First-principles data

Q: What does r2SCAN+U give for the 3d5/2 core orbital of barium in Ba1 O11 V6 (space group Cmcm, no. 63)?
A: The binding energy E_B (E_VBM = 0) is 778.03 eV.

Task: estimate the DFT-r2SCAN result for Ba2 Cu2 O10 Pt1 Sr1 Y2 (space group C2/m, no. 12) (at a temperature of 300 K).
Answer: single-grain lattice thermal conductivity κ_l (a axis, 100 nm grain) 2.8 W m-1 K-1, intragrain lattice thermal conductivity along b for a grain size of 100 nm 3.3 W m-1 K-1 and lattice contribution to the thermal conductivity along c within one grain of size 100 nm 2.6 W m-1 K-1

Q: What does r2SCAN+SOC give for electrons in NH4BPO4F (space group P213)?
A: The absolute Seebeck coefficient S(T = 900 K) at doping level N = 1e+18 cm⁻³ is -563 μV/K, the absolute Seebeck coefficient S(T = 900 K) at doping level N = 1e+19 cm⁻³ is -366 μV/K and the absolute Seebeck coefficient S(T = 900 K) at doping level N = 1e+20 cm⁻³ is -180 μV/K.

Q: What does DFT-r2SCAN give for paralstonite barium calcium carbonate (at a temperature of 300 K)?
A: The wavenumber below which modes carry 50% of the heat in a polycrystal with 100 nm grains is 53 cm-1 and the wavenumber below which modes carry 90% of the heat in a polycrystal with 100 nm grains is 164 cm-1.

Q: What does r2SCAN+SOC give for conduction-band electrons in Cu1 P1 Sr1 (space group P63/mmc, no. 194) (remark: The undoped crystal's own electrons and holes change the coefficient by 10 μV/K or more up to 10²⁰ per cm³ at 300 K, up to 10²⁰ at 600 K and up to 10²¹ at 900 K, and the second set's often at heavier doping and lower temperature too. Those values, of which some even have their sign reversed, hang on the overlap, and on giving electrons and holes the same relaxation time. r2SCAN can close a real gap. HSE06 gives these bands a gap of 0.35 eV)?
A: The highest power factor normalised by the relaxation time at 300 K is 8.4 ×10¹⁰ W/(m K² s), the highest power factor normalised by the relaxation time at 600 K is 26 ×10¹⁰ W/(m K² s) and the highest power factor normalised by the relaxation time at 900 K is 41 ×10¹⁰ W/(m K² s).

Q: What does DFT-r2SCAN give for Cu2 Mg1 S2 Se2 Si1 (space group C2, no. 5)?
A: The refractive index with the optical electric field at polar angle 38° from the z-axis and azimuthal angle 180° from the x-axis is 2.530, the refractive index for light polarized along the b axis is 2.532 and the refractive index with the optical electric field at polar angle 52° from the z-axis and azimuthal angle 0° from the x-axis is 2.642.

Q: What does r2SCAN+SOC give for hole transport in K2Zn(H2P2O7)2·2H2O (space group P-1, no. 2) (remark: The holes are so heavy that they may hop rather than move in bands, which the calculation assumes)?
A: The absolute Seebeck coefficient S(T = 300 K) at doping level N = 1e+18 cm⁻³ is 712 μV/K, the absolute Seebeck coefficient S(T = 300 K) at doping level N = 1e+19 cm⁻³ is 514 μV/K, the absolute Seebeck coefficient S(T = 300 K) at doping level N = 1e+20 cm⁻³ is 315 μV/K and the absolute Seebeck coefficient S(T = 300 K) at doping level N = 1e+21 cm⁻³ is 116 μV/K.

Q: What does DFT-r2SCAN give for post-perovskite magnesium metagermanate?
A: The Fröhlich coupling constant α_h is 4.3 and the Fröhlich coupling constant α_e is 1.7.

Task: estimate the r2SCAN+U result for Ba1 F7 Ga1 Mn1 (space group C2/c, no. 15).
Answer: Ba phonon band center 94 cm-1, Mn phonon band center 188 cm-1, Ga phonon band center 261 cm-1 and F phonon band center 287 cm-1

Task: estimate the DFT-r2SCAN result for boron carbide (space group Cm, no. 8).
Answer: main Raman peak position 1035 cm-1, percentage contribution of the strongest mode to the total integrated Raman intensity 25, Raman scattering efficiency S of the strongest mode 570 ×10⁻⁹ per cm per sr, differential Raman cross section per unit volume summed over all lines 2300 ×10⁻⁹ per cm per sr and average electronic dielectric constant 6.77

Task: estimate the DFT-r2SCAN result for Ag1 Ca1 F6 La1 (space group P3, no. 143).
Answer: square root of the c-axis mean-square displacement (MSD) of Ag at 298 K 0.464 angstrom, Ag RMS displacement ⊥ c at 298 K 0.100 angstrom, square root of the c-axis mean-square displacement (MSD) of Ca at 298 K 0.085 angstrom, Ca RMS displacement ⊥ c at 298 K 0.094 angstrom, square root of the c-axis mean-square displacement (MSD) of La at 298 K 0.069 angstrom and La RMS displacement ⊥ c at 298 K 0.082 angstrom

Task: estimate the DFT-r2SCAN result for Al1 Ga2 O6 Sc1 (space group C2/c, no. 15) (at a temperature of 300 K).
Answer: wavenumber below which modes carry 50% of the heat in a polycrystal with 100 nm grains 99 cm-1 and wavenumber below which modes carry 90% of the heat in a polycrystal with 100 nm grains 280 cm-1

Task: estimate the DFT-r2SCAN result for O6 Pt2 Sr1 (space group P-31m, no. 162) (at a temperature of 300 K).
Answer: median speed of the phonons responsible for heat conduction along the easiest heat-flow direction 1.9 km/s and median lifetime of heat-carrying phonons along the direction of highest thermal conductivity 10 ps

Task: estimate the DFT-r2SCAN result for Cu1 F6 Ge1 (space group P-1, no. 2) (at a temperature of 600 K).
Answer: median speed of the phonons responsible for heat conduction along the easiest heat-flow direction 2.2 km/s and median lifetime of heat-carrying phonons along the direction of highest thermal conductivity 2.0 ps

Task: estimate the HSE06+SOC result for conduction-band electrons in pyrite-type palladium diantimonide.
Answer: absolute Seebeck coefficient S(T = 900 K) at doping level N = 1e+18 cm⁻³ 30 μV/K, absolute Seebeck coefficient S(T = 900 K) at doping level N = 1e+19 cm⁻³ 30 μV/K, absolute Seebeck coefficient S(T = 900 K) at doping level N = 1e+20 cm⁻³ 28 μV/K and absolute Seebeck coefficient S(T = 900 K) at doping level N = 1e+21 cm⁻³ 6 μV/K

Q: What does PBEsol on HSE06 bands+SOC give for conduction-band electrons in In1 Si1 Te3 (space group P-31m, no. 162)?
A: The drift mobility μ_d at T = 300 K is 120 cm²/Vs, the density-of-states-weighted mobility at 300 K is 120 cm²/Vs, the diffusion coefficient D at 300 K is 3.1 cm²/s, the momentum scattering time (300 K) is 25 fs, the relative contribution of the acoustic branches to electrical resistivity (nearest 5%) is 10 and the conductivity effective mass at 300 K is 0.38 m0.